DFT results

Q: What does MACE-MPA-0 (machine-learned potential) give for Br6 Cs2 Ge1 Sn1 (P4/mmm)?
A: The V/N is 38.2 Å³ per atom.

Q: What does EAM (force field) give for 2H Cu3Al martensite ((001) in-plane biaxial strain of -3%) (remark: doubtful: it relaxed to a cell whose proportions differ from the given one's by over 8%)?
A: The V/N is 11.5 Å³ per atom.